DFT results

With DFT-PBEsol, we obtain for the (110) surface of TaTiRu2 (P4/mmm) (4.3 Å film) a specific surface energy of 2.47 J m-2.
In experiments on SiO2 (amorphous), the mean surface energy is 0.26 J/m² (siloxane (Si-O-Si) surface). With MACE-MPA-0 (machine-learned potential), we obtain for α-cristobalite SiO2(110) surface (P41212, tetragonal) (film thickness 10.5 Å) a specific surface energy of 2.92 J m-2.
With MACE-MPA-0 (machine-learned potential), we obtain for Ga3PAsSb(11-20) surface (P3m1, trigonal) (film thickness 4.0 Å) a specific surface energy of 0.44 J m-2.
In the lab, Ni (Fm-3m) shows a mean surface energy of 1.82 J/m². With DFT-PBE, we obtain for hexagonal close-packed Ni(11-20) surface (film thickness 6.2 Å) a specific surface energy of 2.19 J m-2.